Calculated properties

O at an interstitial site in a-InGaZnO4, site forming a peroxide O–O dimer in charge state 0, first O bound to In (2.16 Å) and In (2.40 Å), second to Ga (1.86 Å) and In (2.24 Å); r²SCAN (remark: a learned potential made the glass; not checked against measurements, and a related check on crystals missed; a single hole may be bound too weakly; one site in one model; the holes would rather be in the valence band); transition level ε(-/0) measured down from the CBM: 1.27 eV; transition level ε(-/0) measured from the VBM: -0.01 eV
Si-terminated C49-TiSi2(021) slab (cell edges a < c < b) with adsorbed SiOCH(CH3)2; RPBE//rev-vdW-DF2 (remark: the same calculation in rev-vdW-DF2 missed its lab check); formation energy ΔE_f with respect to gaseous CH4, H2O, SiH4 and H2: 1.67 eV
diamond cubic silicon, N_{Si}–Sb_{Si} pair, C3v-symmetric defect, net charge 0; r²SCAN; N–Si separation averaged over 3 neighbours of the defect's nitrogen atom (64-site supercell, single-k-point sampling): 1.840 angstrom; total magnetic moment (spin contribution): 0 μB
IrAl in Pm-3m, cubic, diffusion of interstitial H, over-barrier hopping only; r²SCAN + harmonic transition-state theory (remark: not checked against measurements; the real crystal is probably full of vacancies, unlike this ideal one; most of the impurity would be trapped at vacancies, so a measured diffusivity would be lower); log10 of the diffusion coefficient in m²/s at 100 °C: -14.9; log10 of the diffusion coefficient in m²/s at 400 °C: -11.0; log10 of the diffusion coefficient in m²/s at 800 °C: -9.2; diffusion activation energy Q (from the slope of the Arrhenius plot at 400 °C): 0.65 eV; common logarithm of the diffusion frequency factor D₀ in m²/s at 400 °C: -6.2
polar orthorhombic (Pca21) Hf0.5Zr0.5O2 with Mg on 3.12% of the cation sites and compensating vacancies on 1.56% of the O sites, (111) film at 0% biaxial strain, one quasi-random Zr16Hf15MgO63 cell, uniform polarization reversal with oxygen crossing the cation planes, through Pbcm; r²SCAN+rVV10 (remark: this method missed its lab check; real films switch at far lower fields); intrinsic switching field from the maximum slope of the energy path, forward: 15.9 MV/cm; E_c (intrinsic, max. path slope, backward): 15.6 MV/cm
free-standing HfO2 slab (parent phase: monoclinic P21/c, orientation: (010), cation layers: 6), added O coverage of 1 per 26 Å² on each face, bound as peroxide; one-shot HSE06 on r²SCAN+rVV10 orbitals and geometries (remark: not checked against measurements; the k-mesh can miss a band edge); mean ionization potential (IP) of the top and bottom surfaces: 9.02 eV; mean electron affinity of the two faces: 3.31 eV; calculated E_g (counting any surface states): 5.7 eV
Cu2O(100) with 5.6 bridging OH per 100 Å² (model for the native oxide on copper), reaction Mo(NtBu)2(NMe2)2 → Mo(NtBu)2(NMe2)* + NMe2* (with further changes of bonds; Mo(NtBu)2(NMe2)2 = bis(tert-butylimido)bis(dimethylamido)molybdenum), A = 1.43 nm² per cell; rev-vdW-DF2//r²SCAN+rVV10 (remark: not checked against measurements; other bonds change too); E(adsorbed products) − E(separated reactants), with the surface annealed: -1.51 eV
amorphous In-Ga-Zn-O (In:Ga:Zn = 4:2:3), Ga atom (bonded to 4 O; 3.36 Å from the defect) at an O vacancy holding one H (charge -1; as H on metal; the missing O was bonded to 3 In; nearest metals In at 1.4 Å, In at 2.1 Å, In at 2.3 Å, Zn at 2.9 Å and Zn at 3.3 Å); LAK on r²SCAN geometries (remark: such values missed their lab check; a learned potential made the glass; it may ionize in a larger cell; metals trap two of the electrons, and in HSE06 such forms are almost never as stable as charge +1); C_Q(⁷¹Ga): 15.7 MHz
the gas-phase reaction Ti(NMe2)3(OH) → Ti(NMe2)3 + OH; r²SCAN-D4//PBE0-D3(BJ) (remark: not checked against measurements); BDE_298: 489.7 kJ/mol
gas-phase protolysis NiCp2 + N2H4 → Ni(NH2NH)Cp + CpH; r²SCAN-D4//ωB97X-D3(BJ) (remark: the same calculation in ωB97M-V missed its lab check on activation energies; the saddle lies below the separated products); enthalpic barrier at 298 K from infinitely separated reactants along the singlet reaction path: 70.9 kJ/mol
surface reaction CH3OH(a) → CH3(a) + OH(a) over Si-terminated IrSi(011) (axes b < a < c); harmonic transition-state theory on r²SCAN+rVV10//rev-vdW-DF2 (remark: the same calculation in rev-vdW-DF2 missed its lab check on barriers); decadic logarithm of the forward rate coefficient in s⁻¹ at 200 °C: 2.5; decadic logarithm of the forward rate coefficient in s⁻¹ at 300 °C: 4.4; decadic logarithm of the forward rate coefficient in s⁻¹ at 400 °C: 5.8; log₁₀(k_−1/s⁻¹), reverse step, per site with θ = 1 for each reacting adsorbate, T = 300 °C: -13.0; log10 γ at 300 °C, γ = reaction probability per gas-surface collision: -2.0
hydroxylated α-cristobalite SiO2(101) (single silanols, 4.9 OH/nm²), C atom (in C12H15HfO; bonded to 3 H and C; one of 2 alike) of the adsorbed product of the step O-Hf(MeCp)2(OMe)* + H2O → O-Hf(MeCp)2(OH)* + MeOH (earlier: Hf(MeCp)2Me(OMe) binds at O-H and loses Me as CH4), adsorbate coverage of 0.61 per nm²; r²SCAN ΔSCF on r²SCAN+rVV10 geometries (remark: its lab check passed, but had no case like this; the product may have lower forms); C 1s XPS peak position on a binding-energy scale zeroed at the adsorbate-free surface's vacuum level and calibrated with one measured line: 290.68 eV
the gas-phase dissociative ionization e⁻ + PtCl2(CO) → PtCl(CO) + Cl⁺ + 2 e⁻; CCSD(T)//ωB97X-D3(BJ) (remark: not checked against measurements); minimum energy thermochemically required for the reaction at 0 K: 15.45 eV
gas-phase DI process e⁻ + TaO2(OH) → 2e⁻ + TaO2⁺ + OH; ωB97M-V//ωB97X-D3(BJ) (remark: not checked against measurements); minimum energy thermochemically required for the reaction at 0 K: 13.62 eV
RhCl(CO)2(a) → RhCl(CO)(a) + CO(a) on the rhodium (111) surface; harmonic transition-state theory on optB88-vdW//rev-vdW-DF2 (remark: the same calculation in rev-vdW-DF2 missed its lab check on barriers); decadic logarithm of the forward rate coefficient in s⁻¹ at 200 °C: 10.2; decadic logarithm of the forward rate coefficient in s⁻¹ at 300 °C: 10.7; decadic logarithm of the forward rate coefficient in s⁻¹ at 400 °C: 11.1; log₁₀(k_−1/s⁻¹), reverse step, per site with θ = 1 for each reacting adsorbate, T = 300 °C: 7.5; log10 γ at 300 °C, γ = reaction probability per gas-surface collision: 0.0
nickel in Fm-3m, cubic, sheared along [1-10] on (110), cell otherwise free to relax; GGA-PBEsol; ε_⊥ (normal to the slip plane) at shear strain γ = 1.4%: 0.0 %; ε_⊥ (normal to the slip plane) at shear strain γ = 3.5%: -0.1 %; ε_⊥ (normal to the slip plane) at shear strain γ = 7%: -0.3 %; ε_⊥ (normal to the slip plane) at shear strain γ = 10.5%: -0.7 %; ε_⊥ (normal to the slip plane) at shear strain γ = 14%: -1.3 %; ε_⊥ (normal to the slip plane) at shear strain γ = 17.5%: -2.1 %